Simulation summary

With BEEF-vdW, we obtain for a substitutional tungsten impurity at the titanium site in Ti2Ga [I4/mmm] (1 in every 18 substituted) an electronic DOS in a window of about ±0.4 eV centered on the Fermi energy of 0.923 states/eV per atom. With GFN1-xTB (tight binding), we obtain for AlGaPAs [I-4m2] a Hill shear modulus of 33.74 GPa, a polycrystalline Young's modulus (Hill) of 88.69 GPa, a Poisson's ratio (Hill) of 0.314, a polycrystalline longitudinal sound velocity of 5.133 km/s, a S-wave velocity of the polycrystalline material of 2.672 km/s and a Debye temperature from elastic wave velocities of 341.0 K. Calculations on Sc2O2ClBr [Pmm2] with SevenNet-0+D3(BJ) (machine-learned potential) (remark: without LO-TO splitting) yield a highest Γ-point phonon frequency of 542 cm-1. Calculations on the (100) surface of BaMgBiH [P4/nmm] (4.7 Å film) with PBEsol yield an ionization potential (IP) of 3.20 eV. With r2SCAN+D3(BJ), we obtain for a neutral vacant indium site (site 5 of 5) in In8N3As5 [Pmm2] (vs. pure elements, 32 atoms/cell) a formation enthalpy of 3.01 eV. Calculations on a substitutional arsenic impurity at the sulfur site (next to 2 Ca and 4 Sn) in CaSn3S4 [Cmmm] (1 in every 16 substituted) with r²SCAN yield a unit-cell parameter b of 11.55 Å, a c lattice constant of 4.093 Å and an average of the 6 shortest interatomic distances from the doping site of 2.902 Å. Calculations on Hf3Ti3CoSb2 [P-62m] with PBEsol yield an electronic DOS in a window of about ±0.4 eV centered on the Fermi energy of 0.844 states/eV per atom, a Hill shear modulus of 69.46 GPa, a polycrystalline Young's modulus (Hill) of 177.3 GPa, an elastic modulus C11 of 231.0 GPa, an elastic modulus C12 of 106.5 GPa and an elastic modulus C13 of 81.07 GPa. With HSE06, we obtain for NaLiV2Se4 [C2/m] a mean atomic volume of 17.6 A^3/atom. Calculations on the (010) surface of PtNi3 [C2/m] (5.2 Å film) with r²SCAN (remark: doubtful: it includes the strain energy of another functional's geometry) yield a surface energy σ of 2.33 J/m^2. Calculations on Rb2AgTaS4 [Fddd] with LDA (remark: doubtful: it includes the strain energy of another functional's geometry) yield an E_form of -1.17 eV per atom. Calculations on a neutral vacant silver site (site 2 of 2) in Ag3CuI4 [I-42m] (vs. pure elements, 32 atoms/cell) with r²SCAN yield a formation enthalpy of 0.32 eV. With r2SCAN+D3(BJ), we obtain for K2H2SSe [P-1] an electron band mass of 0.40 m₀. Calculations on BaSrSn2Zn2Sb4 [Cm] with MACE-MPA-0 (machine-learned potential) yield an E_form of -0.41 eV per atom. Calculations on the (10-10) surface of CaLa2Te3 [P-3m1] (15.5 Å film) with HSE06 yield an electronic DOS in a window of about ±0.2 eV centered on the Fermi energy of 0.432 states/eV per atom. With r²SCAN, we obtain for an YZr4N4(001) slab [I4/m] (film 4.5 angstroms in thickness) a computed Eg of 0.00 eV. With MACE-MPA-0 (machine-learned potential), we obtain for Ta2Nb2Ir5 [Immm] a bulk modulus K of 270 GPa. Calculations on a V5MoFe4(110) slab [P4/mmm] (film 6.2 angstroms in thickness) with r²SCAN (remark: doubtful) yield an electronic DOS in a window of about ±0.2 eV centered on the Fermi energy of 0.816 states/eV per atom, an electron spin polarization in an energy window around EF of -18.47 % and a largest local spin magnetic moment μ_spin of 2.748 μB. Calculations on HfNb3In2 [P1] with r²SCAN yield an E_form of -0.07 eV per atom. Calculations on a neutral vacant scandium site (site 2 of 3) in Sc5IrPt4 [P4/mmm] (40-atom host supercell) with r²SCAN yield an electronic DOS in a window of about ±0.4 eV centered on the Fermi energy of 0.539 states/eV per atom. Calculations on a HfTi2VO8(001) slab [Immm] (film 9.9 angstroms in thickness) with HISS yield an ionization potential (IP) of 8.50 eV. Calculations on a neutral Te vacancy in Ir2AuTe4 [Fd-3m] (56-atom cell) with r²SCAN yield an electronic DOS in a window of about ±0.4 eV centered on the Fermi energy of 0.357 states/eV per atom. With PBEsol, we obtain for an AgBiF4(101) slab [P4/mmm] (film 13.0 angstroms in thickness) an ionization potential (IP) of 6.18 eV. Calculations on Li3Ag4Au4 [Cm] with vdW-DF-cx (remark: doubtful: it includes the strain energy of another functional's geometry) yield an energy of mixing ΔE_mix (reference states: Li3Au8 and Li3Ag8, both in space group C2/m) of -33.48 meV/atom. With r2SCAN+rVV10, we obtain for SrBiAs [Cmcm] (remark: doubtful) an electronic DOS in a window of about ±0.4 eV centered on the Fermi energy of 0.329 states/eV per atom. With PBEsol+DMFT, we obtain for Y3NiGa3Si2 [P-62m] a computed Eg of 0.00 eV. With PET-OMAD-S (machine-learned potential), we obtain for a neutral vacant silicon site (next to 1 Mo, 5 Si and 4 W) in WMoGeSi3 [P4/mmm] (vs. pure elements, 48 atoms/cell) a formation enthalpy of 2.51 eV. Calculations on a substitutional chlorine impurity at the sulfur site in Hf2TiSSe5 [P3m1] (1 in every 4 substituted) with rev-vdW-DF2 yield a computed E_gap (HOMO-LUMO) of 0.000 eV. Calculations on Zr5Ru [P4/mmm] with PBEsol yield an electronic DOS in a window of about ±0.4 eV centered on the Fermi energy of 1.105 states/eV per atom. Calculations on the (010) surface of RbGeF2Cl [P21/m] (15.0 Å film) with SG4 yield an E_vac − E_CBM of 2.18 eV. Calculations on a Fr2NaAlCl6(110) slab [Fm-3m] (film 7.3 angstroms in thickness) with sX-LDA yield a computed Eg of 4.69 eV. With LDA, we obtain for C substituting for N (site 4 of 6) in Sc2In3AlN6 [Pmm2] (1 in 12) a computed largest spacing between adjacent energy levels near the Fermi level of 0.543 eV and a computed E_gap (HOMO-LUMO) of 0.000 eV. Calculations on a substitutional lithium impurity at the nickel site in HfNi2Si2 [I4/mmm] (1 in every 10 substituted) with MACE-MPA-0 (machine-learned potential) yield a substitution energy E_sub of 1.03 eV.